First-principles data

* 2×1-reconstructed (100) face of silicon with each row consisting of identically oriented OH–Si–Si–H dimers, band of the Si-H stretch of SiH bonded to three Si (one mode per cell) at the reacting site before the step O-H* + O-HfCl3* → (O)2HfCl2* + HCl (earlier: HfCl4 binds at O-H and loses Cl as HCl), lateral cell size 1.2 nm²: r2SCAN+rVV10 (remark: not checked against measurements) per-cell infrared absorption intensity for light polarized normal to the surface 7.2 km/mol
* a-SiO2 terminated by OH at an areal density of 4.1 nm⁻², band of the O-H stretch of weakly hydrogen-bonded OH bonded to Si (2 modes per cell) at the reacting site before the step O-H* + O-MoOCl3* → (O)2MoOCl2* + HCl (earlier: MoOCl4 binds at O-H and loses Cl as HCl), lateral cell size 1.5 nm²: rev-vdW-DF2 (remark: not checked against measurements; one small patch, and a learned potential made the glass) per-cell infrared absorption intensity for light polarized normal to the surface 93 km/mol